Task: estimate the DFT-PBEsol result for the (100) surface of TaYO4 (Pmn21) (10.6 Å thick layer) (remark: doubtful: the cells may differ in a second way, such as a distortion that only some of them made, so their differences needn't come from the stated change).
Answer: calculated Eg 2.81 eV
Experimentally, TaYO4 (phase not stated) has an optical gap of 5.1 eV (undoped, absorption and luminescence spectra).